First-principles data

Q: What does EV93 give for Li2PbS3 in Imm2 (remark: doubtful)?
A: The harmonic mean of the directional hole effective masses is 1.028 m0.

Task: estimate the r²SCAN result for LiAlSn2O6 in R3.
Answer: lowest ω_opt(Γ) (< 0 if imaginary) 178.1 cm-1, average high-frequency dielectric constant 3.732, mean long-wavelength refractive index 1.932 and birefringence Δn (ne − no) -0.009

Q: What does HSE06 give for ordered In0.5Al0.5P0.5As0.5 in No. 115?
A: The theoretical band-gap energy is 1.81 eV.

Q: What does rMS-RPBEl give for Pt3AuAl8 in Pm-3m?
A: The E_form is -0.83 eV per atom.

Task: estimate the OFR2 result for Ta3Nb3Ir2 in R32.
Answer: electronic density of states near the Fermi level (within about 0.2 eV) 0.508 states/eV per atom

Task: estimate the r²SCAN result for B2GaAl2N5 in No. 119 (remark: doubtful).
Answer: harmonic mean of the directional hole effective masses 0.722 m0

Task: estimate the r2SCAN+D3(BJ)-ATM result for YNaO2 in C2/m.
Answer: ε(0) 13.1

Task: estimate the r2SCAN+D3(BJ)-ATM result for tetragonal SiS2.
Answer: ε(0) 7.2

Task: estimate the HSE06 result for ordered GaTe0.5Se0.5 in No. 166.
Answer: electronic density of states near the Fermi level (within about 0.2 eV) 0.392 states/eV per atom, average band velocity magnitude at EF 9.898 10⁵ m/s, isotropic shear modulus μ (Hill approximation) 18.18 GPa, Young's modulus (Voigt–Reuss–Hill average) 49.41 GPa, second-order elastic constant C11 89.31 GPa and second-order elastic constant C12 44.49 GPa

Task: estimate the LAK result for ordered Al0.75In0.25Te in No. 121 (remark: doubtful: it includes the strain energy of another functional's geometry).
Answer: E_form 0.02 eV per atom

Q: What does BEEF-vdW give for RhIn2 in No. 225?
A: The lowest ω_opt(Γ) (< 0 if imaginary) is 132.4 cm-1.

Task: estimate the r²SCAN result for HfV3O8 in No. 71.
Answer: density 6.087 g/cm³, average nearest-neighbor distance ⟨dNN⟩ 1.920 Å, lattice constant a 6.008 Å, lattice constant b 6.424 Å, unit cell dimension c 6.494 Å and mean V–neighbor distance (6 nearest neighbors) 1.937 Å

Task: estimate the r²SCAN result for YTaN2 in No. 194.
Answer: electronic density of states near the Fermi level (within about 0.2 eV) 0.026 states/eV per atom

Q: What does PBEsol give for PrAlSe2 in No. 6 (at the lattice parameters of PrGaSe2)?
A: The maximum site-projected spin moment is 1.953 μB.

Task: estimate the r²SCAN result for Sc2GaP in No. 63.
Answer: lattice constant a 3.857 Å, lattice constant b 21.03 Å, unit cell dimension c 3.839 Å, density 4.065 g/cm³, average nearest-neighbor distance ⟨dNN⟩ 2.552 Å and distance from gallium to the closest atom in its first coordination shell 2.519 Å

Q: What does PET-OMAD-S (machine-learned potential) give for Cu3TaSe2Te2 in No. 35 (remark: without LO-TO splitting)?
A: The highest phonon wavenumber at q = 0 (without LO–TO splitting) is 267 cm-1.